At the band alignment (HSE06, as a correction to r2SCAN+rVV10) level, the NaPtAsS₂ (001) surface (space group P2₁, no. 4) (against: InP) shows a barrier height for electron injection from InP (HSE06) of 1.83 eV, a valence-band discontinuity ΔE_v seen by holes from InP (HSE06 hybrid functional) of -0.69 eV and a HSE06 limiting barrier height for carriers from InP of -0.69 eV.

At the band alignment (HSE06, as a correction to r2SCAN) level, the (01-12) surface plane of yttrium silver oxide YAgO₂ (space group R-3m, no. 166) (against: InP) shows a barrier height for electron injection from InP (HSE06) of 2.07 eV, a valence-band discontinuity ΔE_v seen by holes from InP (HSE06 hybrid functional) of 0.40 eV and a HSE06 limiting barrier height for carriers from InP of 0.40 eV.

According to band alignment (HSE06, as a correction to r2SCAN), the lanthanum tantalate (010) surface (space group C2/c, no. 15) (against: InP) has a barrier height for electron injection from InP (HSE06) of 1.96 eV, a valence-band discontinuity ΔE_v seen by holes from InP (HSE06 hybrid functional) of 2.34 eV and a limiting band-offset barrier for carriers from InP at the most stable face (HSE06) of 1.96 eV.

At the band alignment (HSE06, as a correction to r2SCAN) level, the PbLa₆O₄(PO₄)₄ (-211) surface (space group P-1, no. 2) (against: InP) (remark: about 1.1 eV more on a face of like energy) shows a barrier height for electron injection from InP (HSE06) of 2.79 eV.

At the band alignment (HSE06, as a correction to r2SCAN) level, the monoclinic Gd₂MoO₆ (42-1) surface (remark: about 1.6 eV less on a face of like energy) shows a barrier height for electron injection from InP (HSE06) of 0.63 eV and a limiting band-offset barrier for carriers from InP at the most stable face (HSE06) of 0.63 eV.

At the band alignment (HSE06, as a correction to r2SCAN) level, the thulium hafnate (10-1) surface (space group P1, no. 1) (remark: from the mean of two faces 1.9 eV apart; a learned potential puts a cut that couldn't be used 0.32 J/m² lower; 4f levels left out) shows a barrier height for electron injection from InP (HSE06) of 3.52 eV, a valence-band discontinuity ΔE_v seen by holes from InP (HSE06 hybrid functional) of 0.69 eV and a limiting band-offset barrier for carriers from InP at the most stable face (HSE06) of 0.69 eV.

At the band alignment (HSE06, as a correction to r2SCAN) level, the (11-3) surface plane of hafnium zirconium oxide Hf₂ZrO₆ (space group P2₁/c, no. 14) (against: InP) shows a barrier height for electron injection from InP (HSE06) of 1.77 eV, a valence-band discontinuity ΔE_v seen by holes from InP (HSE06 hybrid functional) of 2.32 eV and a limiting band-offset barrier for carriers from InP at the most stable face (HSE06) of 1.77 eV.

According to band alignment (HSE06, as a correction to r2SCAN), the (-211) surface of BaLa6O4(PO4)4 (space group P-1) (against: InP) has a barrier height for electron injection from InP (HSE06) of 3.45 eV, a valence-band discontinuity ΔE_v seen by holes from InP (HSE06 hybrid functional) of 1.85 eV and a limiting band-offset barrier for carriers from InP at the most stable face (HSE06) of 1.85 eV.